DFT results

β-NaFeO2-type magnesium silicon nitride(100) surface, film thickness 13.3 Å; r2SCAN (remark: doubtful: it includes the strain energy of another functional's geometry); γ_surf 2.08 J m⁻²
L10 FeNi(110) surface (space group P4/mmm, no. 123), film thickness 7.1 Å; PBEsol (remark: doubtful: it includes the strain energy of another functional's geometry); γ_surf 2.78 J m⁻²
GeSiCSn (space group P3m1), (11-20) surface, 7.5 Å film; PBE; γ_surf 0.76 J m⁻²
Pb₄Se₃Te(100) surface (space group C2/m, no. 12), film thickness 14.3 Å; PBEsol (remark: doubtful: the cells may differ in a second way, such as a distortion that only some of them made, so their differences needn't come from the stated change); γ_surf 0.48 J m⁻²